DFT results

one CH4 molecule on free-standing monolayer h-BN with a triangular nine-atom hole (six B and three N) whose 9 rim atoms each carry one H (at the transition state for passing through) was studied in r²SCAN+rVV10, where its distance of its centre of mass from the sheet's mid-plane equals 0.01 Å, its lateral distance of its centre of mass from the defect's centre equals 0.36 Å, its Bader charge of the molecule equals 0.01 e, its shortest distance from the molecule's C to the sheet's H equals 2.32 Å, its shortest distance from the molecule's H to the sheet's H equals 1.91 Å and its longest C-H bond length in the molecule equals 1.090 Å.